Calculated properties

When the dissociation of gas-phase TaCl4I⁺ into TaCl4⁺ and I is calculated with ωB97M-V//ωB97X-D3(BJ) (remark: not checked against measurements), the dissociation energy at 0 K is 0.06 eV. When Si-N bond scission by aqueous H3PO4 in Si(NH2)3-N(SiH3)2 (a model cluster for Si3N4) (3 additional explicit water molecules, 1 M etchant, associative mechanism) is calculated with ωB97M-V/SMD//B3LYP-D4 (remark: this method missed its lab check), the ΔE_elec of the adduct intermediate Int3 vs. separated reactants is -120.4 kJ/mol, the electronic energy of the fourth transition state relative to the separated reactants (Si-O forms and H transfer) is -99.4 kJ/mol, the relative electronic energy of intermediate 4 (adduct, separated reactants = 0) is -199.2 kJ/mol, the electronic energy of the fifth transition state relative to the separated reactants (2 H transfers) is -118.8 kJ/mol, the electronic energy of INT5 (adduct) relative to the isolated reactants is -149.9 kJ/mol and the electronic energy of the sixth transition state relative to the separated reactants (Si-N breaks) is -133.1 kJ/mol. When the reaction Mo(CO)6* → Mo(CO)5* + CO* on Si-terminated tetragonal MoSi2(112) precovered with 2.4 Cl per nm² (1.65 nm² surface supercell) is calculated with optB88-vdW//rev-vdW-DF2 (remark: the same calculation in rev-vdW-DF2 missed its lab check on clean surfaces' barriers; it binds differently on the clean surface; the clean surface's cell may differ in width), the difference in gas-referenced transition-state energy between the covered and clean surfaces (covered − clean) is 0.07 eV. When the (O_As–B_Ga) defect complex in zinc blende gallium arsenide (F-43m) (lowest-energy structure taken separately for each charge) is calculated with DFT-HSE06, the (+1/-1) charge transition level above the VBM at -1.5% hydrostatic volume change is 0.638 eV, the (+1/-1) charge transition level above the VBM at +1.5% hydrostatic volume change is 0.775 eV, the charge transition level ε(+1/-1) relative to the VBM at -2% biaxial strain in the (001) plane, most favorable defect orientation is 0.417 eV, the charge transition level ε(+1/-1) relative to the VBM at +2% biaxial strain in the (001) plane, most favorable defect orientation is 0.632 eV, the thermodynamic transition level (+1/-1) relative to the valence band maximum, uniaxial stress along [110] giving -1% strain, energetically preferred orientation is 0.573 eV and the thermodynamic transition level (+1/-1) relative to the valence band maximum, uniaxial stress along [110] giving +1% strain, energetically preferred orientation is 0.689 eV. We ran ωB97M-V//r²SCAN+rVV10 on AlCl3 on a Si(100)-(2×1) slab whose dimer atoms each carry one Cl (molecular adsorption, coverage 0.85 nm⁻²) (remark: not checked against measurements; counts from the monomer, though the vapour can be largely dimers) and found that its energy of adsorption, negative when adsorption is favorable is -0.50 eV. When Fe_Ga in indium gallium zinc oxide (R3m) (chemically ordered model, uncharged defect, 5 unpaired e⁻) is calculated with DFT-r2SCAN, the shortest Fe–O distance around Fe (×3) is 1.93 Å, the k_stretch(Fe–O) for the 3 nearest O atoms is 7.6 eV/Å², the interatomic distance r(Fe–O) to the 4th closest O atom is 1.99 Å, the k_stretch(Fe–O) for the 4th nearest O is 4.3 eV/Å², the interatomic distance r(Fe–O) to the 5th closest O atom is 2.01 Å and the k_stretch(Fe–O) for the 5th nearest O is 4.0 eV/Å². When one Mn atom on free-standing monolayer 1T-HfS2 with one S vacancy in the upper face (where it lands from above, in a periodic sheet of 47 atoms) is calculated with HSE06+rVV10 on r²SCAN+rVV10 geometries (remark: the spin state depends on the k-mesh), the HOMO energy relative to the vacuum level on the atom's side is -4.96 eV and the LUMO level, with the atom-side vacuum level as zero is -4.57 eV. We ran B2GP-PLYP-D3(BJ)//ωB97X-D3(BJ) on the gas-phase dissociative electron attachment e⁻ + AlCl2(NEt2) → AlCl(NEt2) + Cl⁻ (remark: not checked against measurements) and found that its thermodynamic threshold (T = 0 K) is 1.56 eV.